Simulation summary

Crystal & Case & Method & Remark & Result \\
\hline
low-density a-InGaZnO$_{4}$ (ρ = 4.75 g/cm³) & Ga atom (bonded to 4 O at 1.79 to 1.86 Å), defect-free, quenched sample 7 & r²SCAN & such values missed their lab check; a learned potential made the glass & quadrupole coupling C_Q of ⁷¹Ga -9.2 MHz; field-gradient asymmetry η 0.43 \\
amorphous In-Ga-Zn oxide (In:Ga:Zn = 1:2:1) & Ga atom (bonded to 4 O; 3.63 Å from the defect) at an O vacancy (charge +2; the missing O was bonded to 2 In and 1 Ga; nearest metals Ga at 2.0 Å, In at 2.0 Å, In at 2.9 Å, In at 3.4 Å and Ga at 3.5 Å) & HSE06 on r²SCAN geometries & such values missed their lab check; a learned potential made the glass; includes a lasting rearrangement of the glass & quadrupole coupling C_Q of ⁷¹Ga 14.3 MHz \\
amorphous Ga2O3 & Ga atom (bonded to 6 O at 1.82 to 2.32 Å), defect-free, quenched sample 1 & r²SCAN & such values missed their lab check; a learned potential made the glass & quadrupole coupling C_Q of ⁷¹Ga -24.5 MHz; field-gradient asymmetry η 0.11 \\